- amorphous InGaZnO4 quenched at 3 K/ps, O atom (bonded to 2 Ga and 1 Zn; 3.13 Å from the defect) at an O vacancy (charge +2; the missing O was bonded to 1 In, 1 Ga and 2 Zn; nearest metals Zn at 2.1 Å, In at 2.2 Å, Zn at 2.3 Å, Ga at 2.6 Å and Ga at 3.6 Å): LAK on r²SCAN geometries (remark: such values missed their lab check; a learned potential made the glass; includes a lasting rearrangement of the glass) ¹⁷O quadrupolar coupling constant C_Q 5.78 MHz